Simulation summary

compound, symmetry, case, functional, remark, result
gas-phase reaction Si(nPr)(OMe)3 + H2O → Si(OH)(OMe)3 + C3H8, -, -, PBE0-D3(BJ), -, imaginary frequency of the transition state (absolute value) 1236 cm-1; d(O-H) of the breaking bond in the transition state 1.251 Å; d(Si-C) of the breaking bond in the transition state 2.173 Å; d(C-H) of the forming bond in the transition state 1.353 Å; d(Si-O) of the forming bond in the transition state 1.871 Å
"Ru growth on Ru(0001) by thermal ALD with sequential pulses of Ru(η6-ethylbenzene)(η4-1,3-cyclohexadiene) and H2", -, "doses: 10 Pa for 2 s then 100 Pa for 10 s, with 5 s purges, PhEt: ethylbenzene, chd: 1,3-cyclohexadiene", a mean-field microkinetic model on r2SCAN+rVV10//rev-vdW-DF2 (worse than guessing on published processes), "this model missed its lab check; the model has no sink for the precursor's carbon, so any that stays limits growth; no growth of Ru, with solid C favoured; that may be false, as this functional puts deposition too far uphill", net growth per cycle (GPC) of Ru at 300 °C 0.0068 atoms/nm²
aqueous-phase ligand substitution step [Sn(OH)6]²⁻ + H3PO4 ⇄ [Sn(HPO4)(OH)4(H2O)]²⁻ + H2O, -, "ligand, in any protonation state: phosphate", LC-ωPBE-D3(BJ)/SMD//B3LYP-D4 with no outer waters, "not checked against measurements, and ωB97M-V/SMD's mean absolute error on binding constants is 8.1 log units", common logarithm of the reaction equilibrium constant at 25 °C 18.6
"W (110), bare", -, "reaction [S]* + HfCp2Cl2 → Cl* + [S]Hf(C5H5)2Cl* (HfCp2Cl2 = dichlorobis(cyclopentadienyl)hafnium) at a full inhibitor layer of butanethiol (bound by BuSH → C4H9* + S* + ½ H2; 2.7 per nm²), 1.48 nm² supercell, gas pressure 10 Pa", transition-state theory on r2SCAN+rVV10, "not checked against measurements; from a constrained structure, not a true saddle; the product can fall back, so it assumes a further step that takes 1 s; the separated products may be too high; with estimated vibrations", "lg(r_net / s⁻¹) per site, competing pathways excluded, T = 150 °C -17.5; lg(r_net / s⁻¹) per site, competing pathways excluded, T = 250 °C -17.1; lg(r_net / s⁻¹) per site, competing pathways excluded, T = 350 °C -16.7"
C, Fd-3m, "Ti on C's site, neutral", DFT-r2SCAN, -, on-site force constant of Ti along the softest direction 18.7 eV/Å²; intermediate principal value of the onsite force-constant tensor Φii of the titanium atom 59.3 eV/Å²; on-site force constant of Ti along the stiffest direction 59.3 eV/Å²
amorphous SiO2 surface with an OH density of 4.1 nm⁻², -, "reaction O-H* + HfCl4 → O-HfCl3* + HCl at a full inhibitor layer of (dimethylamino)trimethylsilane (bound by SiMe3(NMe2) + H* → SiC3H9* + C2H7N; 2.8 per nm²), 1.45 nm² supercell, gas pressure 10 Pa", transition-state theory on rev-vdW-DF2//r2SCAN+rVV10, not checked against measurements; one patch of a glass that a learned potential made; the slab has a lower form; with estimated vibrations, "lg(r_net / s⁻¹) per site, competing pathways excluded, T = 150 °C -12.3; lg(r_net / s⁻¹) per site, competing pathways excluded, T = 250 °C -10.2; lg(r_net / s⁻¹) per site, competing pathways excluded, T = 350 °C -8.7"
amorphous Al2O3 surface with an OH density of 7.2 nm⁻², -, "reaction ZnEt2 → ZnEt* + Et* (ZnEt2 = diethylzinc), 1.11 nm² surface unit cell", optB88-vdW//r2SCAN+rVV10, r2SCAN+rVV10 missed its lab check on barriers; a higher saddle may lie on the way; a lower path may exist; one patch of a glass that a learned potential made; other bonds change too; the slab has a lower form, transition-state energy relative to the adsorbed state 1.36 eV; apparent activation energy relative to the separated reactants 0.27 eV
low-density amorphous structure of InGaZnO4 at 5.24 grams per cubic centimetre, -, "O atom (bonded to 3 In and 1 Zn; 3.64 Å from the defect) at an O vacancy holding one H (charge -1; as H on metal; the missing O was bonded to 2 Ga and 1 Zn; nearest metals Zn at 1.5 Å, Ga at 1.7 Å, Ga at 2.1 Å, In at 3.3 Å and In at 3.8 Å)", HSE06 on r2SCAN geometries, "such values missed their lab check; a learned potential made the glass; metals trap two of the electrons, and in HSE06 such forms are almost never as stable as charge +1", NQCC C_Q for ¹⁷O 3.72 MHz
Si-terminated NbSi2(10-12) with an adlayer of SiH, -, 1.53 nm² surface supercell, rev-vdW-DF2, -, "electron work function at a surface coverage of 0.7 nm⁻² 4.92 eV; q_Bader per adsorbate (average, 0.7 nm⁻²) -0.19 e; electron work function at a surface coverage of 2.0 nm⁻² 4.78 eV; q_Bader per adsorbate (average, 2.0 nm⁻²) -0.17 e; electron work function at a surface coverage of 3.9 nm⁻² 4.69 eV; q_Bader per adsorbate (average, 3.9 nm⁻²) -0.20 e"
cubic Y2O3, Ia-3, Cu interstitial, DD-RSH-CAM, -, "nearest-neighbour Cu–O distance, charge state +3 1.97 Å; nearest-neighbour Cu–O distance, charge state +2 2.06 Å; nearest-neighbour Cu–O distance, charge state +1 1.92 Å"
gas-phase dissociative attachment (e + CF3OCF3 → CF3 + CF3O⁻), -, parent molecule: bis(trifluoromethyl) ether, r2SCAN-D4//ωB97X-D3(BJ), not checked against measurements, 0 K thermochemical threshold energy -0.15 eV
H_O (one H on an O site) in amorphous In-Ga-Zn oxide with In:Ga:Zn = 1:1:2, -, "q = +1, d(H–Ga) = 1.62 Å, d(H–Zn) = 1.87 Å, d_min(H···O) = 2.76 Å", DFT-r2SCAN, a learned potential made the glass; this method's wavenumbers just missed their lab check, highest harmonic vibrational frequency of H 1633 cm-1; Bader charge of the hydrogen atom -0.43 e
amorphous In-Ga-Zn oxide (In:Ga:Zn = 2:1:1), -, "In atom (bonded to 5 O at 2.02 to 2.15 Å), defect-free, quenched sample 7", HSE06 on r2SCAN geometries, "such values missed their lab check, which had only other elements; a learned potential made the glass", C_Q (e²qQ/h) of ¹¹⁵In -54 MHz
Si, Fd-3m, "silicon recoil atom, 144-atom simulation box at 0 K, one trajectory at recoil energy 20.6 eV, 4 bonded Si neighbours, knock-on along [-0.17 -0.23 1] at 39° to the direction towards one of them, Si atom 1.8 Å forward along the recoil axis and 1.5 Å off it", r2SCAN molecular dynamics, "from the last frame, without relaxing", "number of Si lattice sites left unoccupied 1; number of displaced atoms remaining (interstitial, off-site or antisite) 1; number of same-species replacements 2; distance between the initial and final positions of the primary knock-on atom (PKA) 5.2 Å"
the gas-phase reaction Si(CH3)3(OCH(CH2N(CH3)2)(CH3)) → CH3N(CH3)CH2C(CH3)O + SiH(CH3)3, -, -, r2SCAN+rVV10//PBE0-D3(BJ), the same calculation in ωB97M-V missed its lab check on main-group barriers, ΔH‡_298 (single step) 271.0 kJ/mol
wurtzite GaN with Zn on 2.08% of the cation sites and O on 2.08% of the anion sites, -, "stress-free, one quasi-random Ga47ZnN47O cell, uniform polarization reversal through the layered hexagonal structure", DFT-r2SCAN, not checked against measurements, "polarization reversal barrier 482.0 meV per formula unit; energy offset of the reversed-polarization state from the starting state, without dopant migration 0.0 meV per formula unit"